Calculated properties

Formula & Symmetry & Method & Remark & Result \\
\hline
cubic TiAuCuIn & F-43m, #216 & MACE-MPA-0 (machine-learned potential) & - & VRH shear modulus G 32.81 GPa; VRH Young's modulus 90.20 GPa; elastic modulus C$_{11}$ 131.7 GPa; elastic modulus C$_{12}$ 114.1 GPa; elastic modulus C$_{44}$ 72.33 GPa; polycrystalline Poisson's ratio ν (Hill average) 0.375 \\
monoclinic Sc$_{8}$Sn$_{2}$Se$_{3}$S$_{3}$ & C2/m, #12 & PET-MAD-S 1.6 (machine-learned potential) & - & VRH shear modulus G 43.27 GPa; VRH Young's modulus 108.7 GPa; maximum zone-centre phonon frequency ω$_{max}$ of the modelled cell 284.2 1/cm; alloy formation enthalpy from the Cmmm parent compounds Sc$_{4}$SnSe$_{3}$ and Sc$_{4}$SnS$_{3}$ 12.69 meV per atom; polycrystalline Poisson's ratio ν (Hill average) 0.256; isotropic aggregate V$_{P}$ 5.318 km/s \\
tetragonal YAg$_{2}$GaAl & P4/nmm, #129 & PET-OMAD-S (machine-learned potential) & - & VRH shear modulus G 30.12 GPa; VRH Young's modulus 81.28 GPa; elastic modulus C$_{11}$ 105.5 GPa; elastic modulus C$_{12}$ 77.56 GPa; elastic modulus C$_{13}$ 80.11 GPa; elastic modulus C$_{33}$ 126.4 GPa \\
rhombohedral CaPd$_{2}$NiGa$_{4}$ & R-3m, #166 & PET-OMat-S (machine-learned potential) & - & VRH shear modulus G 20.47 GPa; VRH Young's modulus 56.32 GPa; elastic modulus C$_{11}$ 145.2 GPa; elastic modulus C$_{12}$ 76.93 GPa; elastic modulus C$_{13}$ 45.36 GPa; elastic modulus C$_{33}$ 88.64 GPa \\
tetragonal Hf$_{2}$Zr$_{2}$NbN$_{5}$ & I4mm, #107 & MACE-MPA-0 (machine-learned potential) & - & VRH shear modulus G 117.0 GPa; VRH Young's modulus 307.0 GPa; elastic modulus C$_{11}$ 435.2 GPa; elastic modulus C$_{12}$ 241.3 GPa; elastic modulus C$_{13}$ 157.6 GPa; elastic modulus C$_{33}$ 470.8 GPa \\
orthorhombic Co$_{3}$PdNi & Cmcm, #63 & SevenNet-0 (machine-learned potential) & - & VRH shear modulus G 49.05 GPa; VRH Young's modulus 134.9 GPa; polycrystalline Poisson's ratio ν (Hill average) 0.376; isotropic aggregate V$_{P}$ 5.083 km/s; polycrystalline shear wave velocity 2.268 km/s; θ$_{D}$ from elastic constants 333.6 K \\
monoclinic BaAs$_{3}$ & C2/m, #12 & GGA-PBEsol & - & VRH shear modulus G 20.95 GPa; VRH Young's modulus 53.56 GPa; polycrystalline Poisson's ratio ν (Hill average) 0.278; isotropic aggregate V$_{P}$ 3.504 km/s; polycrystalline shear wave velocity 1.942 km/s; θ$_{D}$ from elastic constants 214.5 K \\
orthorhombic Ti$_{2}$TaCo$_{3}$ & Imma, #74 & EAM (force field) & - & VRH shear modulus G 43.64 GPa; VRH Young's modulus 119.3 GPa; polycrystalline Poisson's ratio ν (Hill average) 0.367; isotropic aggregate V$_{P}$ 4.826 km/s; polycrystalline shear wave velocity 2.214 km/s; θ$_{D}$ from elastic constants 307.5 K \\
K3NaH4 & Pm-3m & CHGNet 0.3.0 (machine-learned potential) & - & VRH shear modulus G 2.57 GPa; VRH Young's modulus 7.24 GPa; polycrystalline Poisson's ratio ν (Hill average) 0.406; isotropic aggregate V$_{P}$ 3.414 km/s; polycrystalline shear wave velocity 1.357 km/s; θ$_{D}$ from elastic constants 164.8 K \\
orthorhombic Ge$_{2}$TiSiO$_{8}$ & Pmmm, #47 & SevenNet-0 (machine-learned potential) & - & VRH shear modulus G 124.9 GPa; VRH Young's modulus 315.2 GPa; maximum zone-centre phonon frequency ω$_{max}$ of the modelled cell 817.3 1/cm; alloy formation enthalpy from the Pmmm parent compounds GeSiO$_{4}$ and GeTiO$_{4}$ 4.456 meV per atom; polycrystalline Poisson's ratio ν (Hill average) 0.262; isotropic aggregate V$_{P}$ 8.743 km/s \\
tetragonal Zr$_{3}$RuFe$_{2}$ & P4/mmm, #123 & PET-OMat-S (machine-learned potential) & - & VRH shear modulus G 67.85 GPa; VRH Young's modulus 178.2 GPa; elastic modulus C$_{11}$ 295.3 GPa; elastic modulus C$_{12}$ 88.61 GPa; elastic modulus C$_{13}$ 92.30 GPa; elastic modulus C$_{33}$ 294.1 GPa \\
Ge5Si7 & Pmm2 & GGA-PBEsol & - & VRH shear modulus G 57.52 GPa; VRH Young's modulus 140.3 GPa; polycrystalline Poisson's ratio ν (Hill average) 0.220; empirically predicted hardness H$_{V}$ 8.685 GPa \\
tetragonal SrZn$_{2}$Al$_{2}$ & I4/mmm, #139 & PET-OMAD-S (machine-learned potential) & - & VRH shear modulus G 36.02 GPa; VRH Young's modulus 89.69 GPa; elastic modulus C$_{11}$ 101.4 GPa; elastic modulus C$_{12}$ 25.16 GPa; elastic modulus C$_{13}$ 47.51 GPa; elastic modulus C$_{33}$ 85.01 GPa \\
monoclinic WMo$_{2}$Se$_{3}$Te$_{3}$ & Cm, #8 & PET-OMat-S+D3(BJ) (machine-learned potential) & - & VRH shear modulus G 29.16 GPa; VRH Young's modulus 74.27 GPa; polycrystalline Poisson's ratio ν (Hill average) 0.274 \\
rhombohedral Sc$_{5}$CuSe$_{2}$S$_{6}$ & R3m, #160 & PET-MAD-S 1.6 (machine-learned potential) & - & VRH shear modulus G 25.36 GPa; VRH Young's modulus 67.99 GPa; maximum zone-centre phonon frequency ω$_{max}$ of the modelled cell 362.4 1/cm; alloy formation enthalpy from the F-43m parent compounds Sc$_{5}$CuS$_{8}$ and Sc$_{5}$CuSe$_{8}$ 1.861 meV per atom; polycrystalline Poisson's ratio ν (Hill average) 0.341; isotropic aggregate V$_{P}$ 5.507 km/s \\
tetragonal Fe$_{8}$Ga & I4/mmm, #139 & MACE-MPA-0 (machine-learned potential) & - & VRH shear modulus G 82.03 GPa; VRH Young's modulus 212.8 GPa; elastic modulus C$_{11}$ 238.2 GPa; elastic modulus C$_{12}$ 140.1 GPa; elastic modulus C$_{13}$ 145.1 GPa; elastic modulus C$_{33}$ 237.0 GPa \\
La2PbGe2 & P4/mbm & PET-MAD-S 1.6 (machine-learned potential) & - & VRH shear modulus G 28.59 GPa; VRH Young's modulus 73.01 GPa; elastic modulus C$_{11}$ 80.26 GPa; elastic modulus C$_{12}$ 41.59 GPa; elastic modulus C$_{13}$ 35.53 GPa; elastic modulus C$_{33}$ 107.9 GPa \\
Ba5Co5O14 & P-3m1 & GGA-PBEsol & - & VRH shear modulus G 51.34 GPa; VRH Young's modulus 134.2 GPa; elastic modulus C$_{11}$ 190.8 GPa; elastic modulus C$_{12}$ 75.82 GPa; elastic modulus C$_{13}$ 72.41 GPa \\
Cs5Na3Te8 & Cm & PET-OMat-S+D3(BJ) (machine-learned potential) & - & VRH shear modulus G 5.13 GPa; VRH Young's modulus 13.76 GPa; maximum zone-centre phonon frequency ω$_{max}$ of the modelled cell 178.1 1/cm; polycrystalline Poisson's ratio ν (Hill average) 0.340; isotropic aggregate V$_{P}$ 2.164 km/s; polycrystalline shear wave velocity 1.065 km/s \\
orthorhombic MgCo$_{2}$P$_{2}$ & Fmmm, #69 & MACE-MPA-0 (machine-learned potential) & - & VRH shear modulus G 51.67 GPa; VRH Young's modulus 137.6 GPa; elastic modulus C$_{11}$ 217.8 GPa; elastic modulus C$_{12}$ 73.71 GPa; elastic modulus C$_{13}$ 101.1 GPa; elastic modulus C$_{33}$ 247.6 GPa \\
monoclinic Zr$_{3}$Co$_{2}$Ga$_{4}$ & C2/m, #12 & MACE-MPA-0 (machine-learned potential) & - & VRH shear modulus G 60.37 GPa; VRH Young's modulus 154.7 GPa; polycrystalline Poisson's ratio ν (Hill average) 0.281; isotropic aggregate V$_{P}$ 5.209 km/s; polycrystalline shear wave velocity 2.873 km/s; θ$_{D}$ from elastic constants 371.4 K \\
ZrCu2Si2 & I4/mmm & SevenNet-0 (machine-learned potential) & - & VRH shear modulus G 40.41 GPa; VRH Young's modulus 110.2 GPa; elastic modulus C$_{11}$ 164.7 GPa; elastic modulus C$_{12}$ 118.6 GPa; elastic modulus C$_{13}$ 107.0 GPa; elastic modulus C$_{33}$ 216.7 GPa \\
triclinic CoIr$_{3}$Sb$_{4}$P$_{4}$ & P1, #1 & PET-OMat-S+D3(BJ) (machine-learned potential) & - & VRH shear modulus G 87.99 GPa; VRH Young's modulus 222.1 GPa; maximum zone-centre phonon frequency ω$_{max}$ of the modelled cell 472.1 1/cm; alloy formation enthalpy from the P21/c parent compounds IrSbP and CoSbP 17.62 meV per atom; polycrystalline Poisson's ratio ν (Hill average) 0.262; isotropic aggregate V$_{P}$ 5.311 km/s \\
monoclinic Cr$_{2}$ZrS$_{4}$ & C2/m, #12 & PET-OMat-S (machine-learned potential) & - & VRH shear modulus G 46.52 GPa; VRH Young's modulus 114.0 GPa; polycrystalline Poisson's ratio ν (Hill average) 0.225; isotropic aggregate V$_{P}$ 5.575 km/s; polycrystalline shear wave velocity 3.320 km/s; θ$_{D}$ from elastic constants 416.1 K \\
rhombohedral RuNi$_{2}$Cu$_{2}$ & R-3m, #166 & SevenNet-0 (machine-learned potential) & - & VRH shear modulus G 46.59 GPa; VRH Young's modulus 127.7 GPa; elastic modulus C$_{11}$ 237.3 GPa; elastic modulus C$_{12}$ 133.3 GPa; elastic modulus C$_{13}$ 115.7 GPa; elastic modulus C$_{33}$ 276.6 GPa \\
tetragonal MgPt$_{2}$Al & I4/mmm, #139 & PET-OMat-S (machine-learned potential) & - & VRH shear modulus G 57.79 GPa; VRH Young's modulus 154.4 GPa; elastic modulus C$_{11}$ 203.7 GPa; elastic modulus C$_{12}$ 127.9 GPa; elastic modulus C$_{13}$ 135.4 GPa; elastic modulus C$_{33}$ 204.3 GPa \\
orthorhombic Co$_{5}$Cu & Pmn2$_{1}$, #31 & EAM (force field) & - & VRH shear modulus G 65.37 GPa; VRH Young's modulus 174.7 GPa; polycrystalline Poisson's ratio ν (Hill average) 0.336 \\
cubic Ba$_{2}$CrNbO$_{6}$ & Fm-3m, #225 & GGA-PBEsol & not the ground state & VRH shear modulus G 107.1 GPa; VRH Young's modulus 266.7 GPa; elastic modulus C$_{11}$ 317.7 GPa; elastic modulus C$_{12}$ 102.3 GPa; elastic modulus C$_{44}$ 106.7 GPa; maximum local spin moment 2.627 Bohr magnetons \\
Y8C3N & R-3m & PET-MAD-S 1.6 (machine-learned potential) & - & VRH shear modulus G 26.17 GPa; VRH Young's modulus 67.30 GPa; elastic modulus C$_{11}$ 137.4 GPa; elastic modulus C$_{12}$ 39.72 GPa; elastic modulus C$_{13}$ 17.87 GPa; elastic modulus C$_{33}$ 74.08 GPa \\
trigonal MgHgZn$_{2}$Te$_{4}$ & P3m1, #156 & PET-OMat-S+D3(BJ) (machine-learned potential) & - & VRH shear modulus G 15.75 GPa; VRH Young's modulus 42.04 GPa; elastic modulus C$_{11}$ 63.86 GPa; elastic modulus C$_{12}$ 35.57 GPa; elastic modulus C$_{13}$ 25.18 GPa; elastic modulus C$_{33}$ 82.31 GPa \\
orthorhombic Zn$_{4}$SnPbTe$_{8}$ & Amm2, #38 & PET-OMAD-S (machine-learned potential) & - & VRH shear modulus G 16.47 GPa; VRH Young's modulus 42.53 GPa; maximum zone-centre phonon frequency ω$_{max}$ of the modelled cell 185.1 1/cm; alloy formation enthalpy from the I-42m parent compounds Zn$_{2}$PbTe$_{4}$ and Zn$_{2}$SnTe$_{4}$ -0.087 meV per atom; polycrystalline Poisson's ratio ν (Hill average) 0.291; isotropic aggregate V$_{P}$ 3.006 km/s \\
cubic Zn$_{3}$PbSe$_{4}$ & Pm-3m, #221 & MACE-MPA-0 (machine-learned potential) & - & VRH shear modulus G 31.33 GPa; VRH Young's modulus 80.56 GPa; maximum zone-centre phonon frequency ω$_{max}$ of the modelled cell 180.8 1/cm; polycrystalline Poisson's ratio ν (Hill average) 0.285; isotropic aggregate V$_{P}$ 3.942 km/s; polycrystalline shear wave velocity 2.160 km/s \\